dipalladium silicide (P6̄2m), migration of the N interstitial by PBEsol on rescaled r2SCAN geometries (remark: not checked against measurements) => migration barrier for 3D diffusion without ZPE correction 1.69 eV, migration energy Em for three-dimensional diffusion including r2SCAN ZPE 1.70 eV
alpha-quartz SiO2 (P3221), Sn on Si's site, charge -1, spin 1/2, about C1 symmetry, nucleus: O with 1 Si at 1.59 Å and 1 Sn at 2.03 Å, 2.03 Å from the atom with the most spin by HSE (remark: a lower, rearranged state exists) => ¹⁷O HFC principal value Aii (lowest in magnitude) -94.5 MHz, ¹⁷O HFC principal value Aii (second largest in magnitude) -94.9 MHz, ¹⁷O HFC principal value Aii (greatest in magnitude) -181 MHz, core-polarization contribution to the ¹⁷O isotropic hyperfine coupling constant 22.5 MHz
reaction Ir(acac)(CO)2* → Ir(CO)2* + acac* on Ir(111) precovered with 7.4 Si per nm², 1.61 nm² cell, acac: acetylacetonate by harmonic transition-state theory on optB88-vdW//rev-vdW-DF2 (remark: the same calculation in rev-vdW-DF2 missed its lab check on clean surfaces' barriers; may be too fast, as any rise to the separated fragments isn't counted) => log10 of the rate constant of the forward reaction in s⁻¹ at 200 °C 10.1, log10 of the rate constant of the forward reaction in s⁻¹ at 300 °C 11.0, log10 of the rate constant of the forward reaction in s⁻¹ at 400 °C 11.6, log10 of the reactive sticking coefficient at 300 °C 0.0
antipolar orthorhombic (Pbca) HfO₂ doped with 6.25 cat.% Al, charge-compensated by oxygen vacancies on 1.56% of the O sites, stress-free, one quasi-random Hf30Al2O63 cell by HSE06 on r2SCAN+rVV10 geometries (remark: not checked against measurements) => computed energy gap (counting any defect levels) 5.32 eV